hexagonal CuPdBa2P2 (11-20) in P-6m2, d_slab = 8.3 Å / LDA / E_vac − EF: 3.3 eV
monoclinic WNbS3Se in Pm, nanosheet, 1 layer thick / r2SCAN+D3(BJ) (remark: doubtful) / E_vac − EF: 5.7 eV
TaMoSe4 in Pmma, sheet, 2 layers / r2SCAN+D3(BJ) / E_vac − EF: 5.6 eV
tetragonal Ru2TbP2 (100) in I4/mmm, d_slab = 6.0 Å / r²SCAN / E_vac − EF: 4.1 eV
tetragonal Zn2PdCo (110) in P4/mmm, d_slab = 8.2 Å / GAM / E_vac − EF: 4.2 eV
silver, thin (311)-oriented layer, around 10 angstroms thick, outermost silver swapped out for platinum / PBEsol / E_vac − EF: 5.5 eV
NiAu2Zn, (110) film, about 8 Å thick / WC / E_vac − EF: 4.7 eV
GaNi3Mn, thin (110)-oriented layer, slab thickness of about 8 Å, indexed in the ordered cell, Ni atoms nearest the surface replaced with Pt / r²SCAN (remark: doubtful: the cells may differ in a second way, such as a distortion that only some of them made, so their differences needn't come from the stated change) / E_vac − EF: 4.6 eV
tetragonal CoIr4Ru4 (110) in I4/mmm, d_slab = 11.3 Å / HSE06 / E_vac − EF: 5.4 eV
monoclinic Sr6GeN2 (010) in C2/m, d_slab = 10.5 Å / HSE12s / E_vac − EF: 2.5 eV
IrPt3Sb8 in R-3, (0001) surface, 3.7 Å film / HSE06 / E_vac − EF: 4.7 eV
orthorhombic Ru2LaGeN (100) in Cmcm, d_slab = 5.9 Å / PBEsol / E_vac − EF: 4.0 eV
monoclinic Ga2Mn2Sc2C (100) in C2/m, d_slab = 4.3 Å / r2SCAN+rVV10 / E_vac − EF: 3.9 eV
rhombohedral W3V3Ge2 (10-10) in R32, d_slab = 3.9 Å / HSE06 / E_vac − EF: 4.3 eV
monoclinic Al2In4Sr3 (010) in C2/m, d_slab = 9.7 Å / HSE06 / E_vac − EF: 3.6 eV
hexagonal SnNb4C2S (11-20) in P-6m2, d_slab = 4.9 Å / r2SCAN+SOC / E_vac − EF: 3.8 eV
Mn2YGeSi, thin (100)-oriented layer, around 8 angstroms thick, outermost manganese swapped out for chromium / AM05 / E_vac − EF: 3.8 eV
orthorhombic Ba3O (110) in Cmme, d_slab = 9.0 Å / r²SCAN / E_vac − EF: 2.1 eV
tetragonal PbLa (001) in I41/amd, d_slab = 11.0 Å / r2SCAN+SOC / E_vac − EF: 2.9 eV
tetragonal Zr2Sb (100) in I4/mmm, d_slab = 10.2 Å / PBEsol / E_vac − EF: 3.6 eV
monoclinic VZrSe4 in P2/m, nanosheet, 1 layer thick / LDA / E_vac − EF: 5.7 eV
cubic SnZnBa2 (110) in Fm-3m, d_slab = 8.7 Å / LDA (remark: doubtful) / E_vac − EF: 3.1 eV
Sc3PdNi2 in P4/mmm, (110) surface, 4.5 Å film / r2SCAN+rVV10 / E_vac − EF: 3.3 eV
tetragonal AgAu2 (001) in I4/mmm, d_slab = 6.1 Å / PBEsol / E_vac − EF: 5.1 eV